Computed values

r2SCAN run on K2LiInAs2 (Cmce, orthorhombic), (110) surface, 4.9 Å thick film finished: valence band maximum below the vacuum level = 3.29 eV
r2SCAN run on La3IrAu (Cmcm, orthorhombic), neutral Ir vacancy defect (Vac_Ir), 30-atom simulation cell finished: mean density of states in a window of roughly ±0.4 eV centred on EF = 1.030 states/eV per atom
PBEsol run on Fe6PtPdNi4 (P4mm) finished: bulk modulus B = 217 GPa
HSE06 run on hexagonal gadox (P-3m1, trigonal), (10-11) surface, 5.9 Å thick film finished: magnetization M = 2.80 Bohr magnetons per atom
r2SCAN run on Nb3S (C2, monoclinic), substitutional N on the S site (N_S), 1-in-8 replacement finished: unit cell dimension a = 11.36 angstrom, b-axis lattice constant = 10.35 angstrom, c-axis length = 4.839 angstrom, doped-site bond distance d_avg, averaged over the 8 nearest neighbours = 2.465 angstrom, relative change in volume per atom = -1.235 %
HSE06 run on PbCdSTe (Pmm2, orthorhombic), neutral Cd vacancy defect (Vac_Cd), 32-atom simulation cell (remark: doubtful: a reported test of magnetic order or of stability may not show what is said of it) finished: computed largest Eg near the Fermi energy = 0.894 eV, computed highest occupied to lowest unoccupied eigenvalue gap = 0.894 eV
MS-PBEl run on Zr3PtCu2Al3 (P31m, trigonal), neutral Cu vacancy defect (Vac_Cu), 27-atom simulation cell finished: mean density of states in a window of roughly ±0.4 eV centred on EF = 0.608 states/eV per atom
PBEsol run on ScPtIn2 (Cmcm, orthorhombic), (001) surface, 15.1 Å thick film finished: γ_surf = 1.33 J m-2
TM run on Zn7Al (Fm-3m, cubic), neutral Al vacancy defect (Vac_Al), 32-atom simulation cell (remark: doubtful) finished: mean density of states in a window of roughly ±0.4 eV centred on EF = 0.336 states/eV per atom
MACE-MPA-0 (machine-learned potential) run on CsRbNp2Cu2S6 (Amm2, orthorhombic) finished: polycrystalline transverse sound velocity = 1.854 km s⁻¹, θD from the mean sound velocity = 205.8 K
AM05 run on Nb2SC MAX phase (P6_3/mmc, hexagonal), (11-20) surface, 6.5 Å thick film finished: work function = 3.95 eV
optPBE-vdW run on NiAuSn6 (C2/m, monoclinic), (100) surface, 9.4 Å thick film finished: work function = 4.30 eV
PBEsol run on SrAg9Zn3 (C2/m, monoclinic), neutral Zn vacancy defect (Vac_Zn) (10-fold site), 26-atom simulation cell (remark: doubtful: it relaxed to a cell whose proportions differ from the given one's by over 8%) finished: mean density of states in a window of roughly ±0.4 eV centred on EF = 0.331 states/eV per atom
r2SCAN run on Cu8Sn (I4/mmm, tetragonal), (100) surface, 7.8 Å thick film finished: work function = 4.47 eV
TM run on monoclinic strontium orthosilicate (remark: doubtful: it includes the strain energy of another functional's geometry) finished: E_f = -3.16 eV per atom [experiment: formation enthalpy -2329 kJ/mol (monoclinic)]
r²SCAN+SOC run on Ga2Al2AsSb3 (Pm), neutral Sb vacancy (site 6 of 6), 32-atom cell, from the pure elements (remark: doubtful: it includes the strain energy of another functional's geometry) finished: defect formation energy = 3.06 eV
r2SCAN run on BaAg2Al (R-3m, rhombohedral), (10-10) surface, 7.9 Å thick film finished: average nearest-neighbor distance = 2.827 angstrom, film thickness measured between the outermost atomic centers = 6.447 angstrom, shortest nearest-neighbor distance = 2.601 angstrom
r²SCAN+D3(BJ) run on Mg4Pt5Al (P4/mmm), neutral Mg-on-Pt antisite (site 1 of 3), 40-atom cell, from the pure elements finished: defect formation energy = 1.76 eV
r2SCAN run on Sc3NiAu2 (P-3m1, trigonal), (10-10) surface, 12.1 Å thick film finished: average nearest-neighbor distance = 2.713 angstrom, film thickness measured between the outermost atomic centers = 10.77 angstrom, shortest nearest-neighbor distance = 2.488 angstrom
PBEsol run on Pt2Au (I4/mmm) finished: E_f = 0.06 eV per atom
r²SCAN+D4 run on Be2Mg4TeSe2S3 (Cm, monoclinic) finished: computed energy gap = 2.19 eV
HSE06 run on Pd8AuZn2 (C2/m), (001) surface, 5.9 Å film finished: work function = 4.66 eV
rVV10 run on VHf2Se4S2 (C2/m) finished: magnetization M = 0.12 Bohr magnetons per atom
mBEEF run on Pd2Te3 (R-3m, rhombohedral), neutral Te vacancy defect (Vac_Te) (6-fold site), Pd-rich case, periodic cell with 35 atoms (remark: doubtful: it includes the strain energy of another functional's geometry) finished: defect formation energy = 0.73 eV